Calculated properties

Ce4PdO9 in Fmmm, (133) surface by r2SCAN meta-GGA (remark: with the H2O split) -> H2O adsorption energy at a metal or metalloid cation site -1.52 eV, adsorption energy difference (H2O minus NH3) at a metal or metalloid cation site 0.40 eV
SrMo2O7 in R-3m, (01-12) surface by r2SCAN meta-GGA -> H2O adsorption energy at a metal or metalloid cation site -0.85 eV, NH3 adsorption energy at a metal or metalloid cation site -0.83 eV, adsorption energy difference (H2O minus NH3) at a metal or metalloid cation site -0.02 eV
FeSn(BO3)2 in R-3, #148, (01-1)-oriented surface, on: cation by r2SCAN+U -> H2O adsorption energy at a metal or metalloid cation site -0.95 eV, NH3 adsorption energy at a metal or metalloid cation site -1.14 eV, adsorption energy difference (H2O minus NH3) at a metal or metalloid cation site 0.19 eV
Ga2Mo3O12 in Ia-3d, #230, (100)-oriented surface by r2SCAN+U -> H2O adsorption energy at a metal or metalloid cation site -1.03 eV, adsorption energy difference (H2O minus NH3) at a metal or metalloid cation site 0.32 eV
Rb2Ba6CuTa3Nb6O30 in P2/m, #10, (001)-oriented surface by r2SCAN meta-GGA -> H2O adsorption energy at a metal or metalloid cation site -0.96 eV, NH3 adsorption energy at a metal or metalloid cation site -1.17 eV, adsorption energy difference (H2O minus NH3) at a metal or metalloid cation site 0.21 eV
SrV10O15 in Cmce, #64, (101)-oriented surface by r2SCAN+U (remark: with the H2O split) -> H2O adsorption energy at a metal or metalloid cation site -2.29 eV, adsorption energy difference (CO minus H2O) at a metal or metalloid cation site 0.72 eV
Cd2CoTeO6 in P2_1/c, #14, (001)-oriented surface, on: cation by r2SCAN+U -> H2O adsorption energy at a metal or metalloid cation site -1.13 eV, NH3 adsorption energy at a metal or metalloid cation site -1.21 eV, adsorption energy difference (H2O minus NH3) at a metal or metalloid cation site 0.08 eV
CoVO4 in Cmcm, #63, (011)-oriented surface, on: cation by r2SCAN+U -> H2O adsorption energy at a metal or metalloid cation site -1.20 eV, NH3 adsorption energy at a metal or metalloid cation site -1.66 eV, adsorption energy difference (H2O minus NH3) at a metal or metalloid cation site 0.46 eV
Mo2O3 in Ia-3, #206, (111)-oriented surface, on: cation by r2SCAN+U (remark: with the H2O split) -> H2O adsorption energy at a metal or metalloid cation site -1.71 eV, adsorption energy difference (CO minus H2O) at a metal or metalloid cation site 0.64 eV
ZnNiTcO4 in C2221, (001) surface, on: cation by r2SCAN+U (remark: with the H2O split) -> H2O adsorption energy at a metal or metalloid cation site -1.39 eV, adsorption energy difference (CO minus H2O) at a metal or metalloid cation site 0.26 eV
ilmenite-type CdTiO3, (0001)-oriented surface, on: cation by r2SCAN+U -> H2O adsorption energy at a metal or metalloid cation site -0.90 eV, NH3 adsorption energy at a metal or metalloid cation site -1.01 eV, adsorption energy difference (H2O minus NH3) at a metal or metalloid cation site 0.11 eV
CoV3O9 in C2/c, #15, (100)-oriented surface, on: cation, u: Co 0.1 V 0.1 by r2SCAN+U with 0.1 eV on Co and 0.1 eV on V -> H2O adsorption energy at a metal or metalloid cation site -1.12 eV, NH3 adsorption energy at a metal or metalloid cation site -1.50 eV, adsorption energy difference (H2O minus NH3) at a metal or metalloid cation site 0.39 eV
Bi4ZnW3O16 in Ccc2, #37, (010)-oriented surface, on: cation by r2SCAN meta-GGA -> H2O adsorption energy at a metal or metalloid cation site -1.76 eV, NH3 adsorption energy at a metal or metalloid cation site -1.86 eV, adsorption energy difference (H2O minus NH3) at a metal or metalloid cation site 0.10 eV
delafossite CuGaO2 in R-3m, #166, (11-20)-oriented surface, on: cation by r2SCAN meta-GGA -> H2O adsorption energy at a metal or metalloid cation site -1.05 eV, NH3 adsorption energy at a metal or metalloid cation site -1.26 eV, adsorption energy difference (H2O minus NH3) at a metal or metalloid cation site 0.21 eV
AuWSbO6 in C222_1, #20, (010)-oriented surface, on: cation by r2SCAN+U -> H2O adsorption energy at a metal or metalloid cation site -0.89 eV, NH3 adsorption energy at a metal or metalloid cation site -1.59 eV, adsorption energy difference (H2O minus NH3) at a metal or metalloid cation site 0.70 eV
zincblende CoO in F-43m, #216, (110)-oriented surface, on: cation by r2SCAN+U -> H2O adsorption energy at a metal or metalloid cation site -1.19 eV, NH3 adsorption energy at a metal or metalloid cation site -1.38 eV, adsorption energy difference (H2O minus NH3) at a metal or metalloid cation site 0.18 eV